crystal, system, method, remark, result
[MoCl(OH)5]²⁻ in aqueous solution, "triplet state, octahedral geometry", ωB97M-V/SMD//B3LYP-D4 with no outer waters, -, HOMO energy -7.594 eV; LUMO energy (may be a diffuse state) 0.711 eV; continuum solvation energy -880.1 kJ/mol; dipole moment (about the center of mass) 3.21 D
clean p(2×2)-reconstructed Si(100) surface with asymmetric (buckled) dimers after uptake of 6.8 Br atoms/nm², "reaction 1/2 Br2(g) → Br(surface), lateral cell area of 1.18 nm²", HSE06//r²SCAN+rVV10, r2SCAN+rVV10 missed its lab check on metals, mean reaction energy (from zero up to this coverage) -2.26 eV; mean reaction energy (from 5.1 per nm² up to this coverage) -2.20 eV